- α-cristobalite SiO<sub>2</sub>(101) surface with 4.9 single silanol groups per nm², band of the skeletal bend at CH bonded to two C and Hf (the lower in wavenumber of 2 such; 2 modes per cell) at the reacting site after the step O-H* + HfCp(NMe2)3 → O-Hf(C5H5)(NMe2)2* + HNMe2, 1.6 nm² cell: r2SCAN+rVV10 (remark: such values missed their lab check in r2SCAN+rVV10; the product may have lower forms) intensity-weighted mean harmonic frequency 630 cm⁻¹, harmonic freq. (deuterated, H → D) 551 cm⁻¹
- hydroxylated α-Al<sub>2</sub>O<sub>3</sub>(0001) (15.3 bridging OH/nm²), band of the O-H stretch of weakly hydrogen-bonded OH bonded to two Al (mixed with the O-H stretch of hydrogen-bonded OH bonded to two Al; one mode per cell) at the reacting site before the step O-H* + O-MoF5* → (O)2MoF4* + HF (earlier: MoF6 binds at O-H and loses F as HF), 1.4 nm² cell: PBEsol (remark: such values missed their lab check in r2SCAN+rVV10) harmonic wavenumber 3678 cm⁻¹
- OH-covered monoclinic HfO<sub>2</sub>(-111) (2.3 terminal OH nm⁻², 2.3 bridging OH nm⁻²), band of the S-C stretch of CH2 bonded to C and S (mixed with the rock of CH3 bonded to C; skeletal bend at Hf bonded to six O and S; one mode per cell) at the reacting site after the step OH* + EtSH → SEt* + H2O, 1.3 nm² cell: rev-vdW-DF2 (remark: such values missed their lab check in r2SCAN+rVV10; the product may have lower forms) harmonic wavenumber 642 cm⁻¹
- β-Si3N4(0001) with 6.0 NH2 and 6.0 NH per nm², band of the Si-N stretch of NH2 bonded to Hf and Si (mixed with the motion of the slab's own bonds; one mode per cell) at the reacting site after the step N-H* + Hf(NEtMe)4 → N-Hf(NEtMe)3* + HNEtMe, 1.5 nm² cell: rev-vdW-DF2 (remark: such values missed their lab check in r2SCAN+rVV10; the product may have lower forms) harmonic wavenumber 772 cm⁻¹
- otherwise H-covered Si(110), band of the Si-Cl stretch of Cl bonded to Si (mixed with the motion of the slab's own bonds; one mode per cell) at the reacting site after the step SiHCl3(g) → SiHCl2* + Cl* (at two bonded surface atoms (bare Si and bare Si)), 1.3 nm² cell: r2SCAN+rVV10 (remark: the product may have lower forms) harmonic wavenumber 515 cm⁻¹, harmonic freq. (deuterated, H → D) 526 cm⁻¹
- uncovered (110) face of molybdenum, band of the antisymmetric Mo-N stretch of NH2 bonded to two Mo (one mode per cell) at the reacting site after the step NH3 → NH2* + H* (NH3 dissociates at a bond to H), 1.1 nm² cell: PBEsol (remark: such values missed their lab check in r2SCAN+rVV10; the product may have lower forms) harmonic wavenumber 350 cm⁻¹
- 4H-silicon carbide, N–N defect pair (N<sub>i</sub>–N<sub>C</sub>), 4H polytype, charge 0, Cs symmetry, local vibrational mode: the 2nd highest of 5: HSE06 at r2SCAN's lattice harmonic wavenumber 1081 cm⁻¹
- HfZrO4 [Pc], vacancy of Zr next to interstitial H, polar orthorhombic phase, Hf and Zr in alternate (001) planes, charge -3, C1 symmetry, local vibrational mode: the 2nd highest of 2, a bend or wag of H across its bond to O: RPBE at r2SCAN's lattice harmonic wavenumber 839 cm⁻¹
- (2×1) phase of H-covered Ge(001), band of the antisymmetric stretch of H bonded to two Ge (one mode per cell) at the reacting site after the step H* + H* → H2(g) (with both atoms from the first of two neighbouring top atoms that aren't dimerised (GeH-H and GeH-H); each site atom also has an outer H), 2.6 nm² cell: PBEsol (remark: the product may have lower forms) harmonic wavenumber 1547 cm⁻¹
- gaseous SiClBrI⁻, singlet, anion of: bromochloroiodosilyl radical: ωB97X-D3(BJ) ω<sub>harm</sub> (mode 1 of 6, numbered by increasing wavenumber) 85 cm⁻¹, ω<sub>harm</sub> (mode 2 of 6, numbered by increasing wavenumber) 111 cm⁻¹, ω<sub>harm</sub> (mode 3 of 6, numbered by increasing wavenumber) 155 cm⁻¹, ω<sub>harm</sub> (mode 4 of 6, numbered by increasing wavenumber) 302 cm⁻¹, ω<sub>harm</sub> (mode 5 of 6, numbered by increasing wavenumber) 344 cm⁻¹, ω<sub>harm</sub> (mode 6 of 6, numbered by increasing wavenumber) 430 cm⁻¹
- zinc blende gallium arsenide [F-43m], Si–Si defect pair (Si<sub>Ga</sub>–Si<sub>As</sub>), charge 0, C3v symmetry, local vibrational mode: the 3rd highest of 4, 2-fold degenerate: PBEsol at r2SCAN's lattice harmonic mode frequency ω (64-site supercell, Brillouin zone sampled at one point) 352 cm⁻¹
- wurtzite gallium nitride, H–In defect pair (H<sub>i</sub>–In<sub>Ga</sub>), charge +1, Cs symmetry, local vibrational mode: the 3rd highest of 6, a bend or wag of H across its bond to N: PBEsol at r2SCAN's lattice harmonic wavenumber 866 cm⁻¹